Calculated properties

1. reaction Ti(CH3CH(CH3)OH)(CH3CH(CH3)O)2N* → Ti(CH3CH(CH3)O)2N* + CH3CH(CH3)OH* on N/Ti-terminated TiN(100): optB88-vdW//rev-vdW-DF2 (remark: the same calculation in rev-vdW-DF2 missed its lab check; the top lies below the separated reactants or products) activation barrier relative to the adsorbed reactant 0.41 eV